First-principles data

According to HSE06 on r²SCAN geometries, an O atom (bonded to 1 In and 3 Zn; 3.73 Å from the defect) at interstitial H (charge -1; as H on metal; nearest metals Zn at 1.7 Å, Zn at 1.7 Å, Zn at 1.9 Å, Zn at 3.1 Å and Zn at 3.2 Å) in amorphous indium-zinc oxide (1:5 In:Zn) (remark: such values missed their lab check; a learned potential made the glass; usually not the lowest form at this charge; the sign means little, as η is near 1) has a ¹⁷O QCC (C_Q) of -0.97 MHz.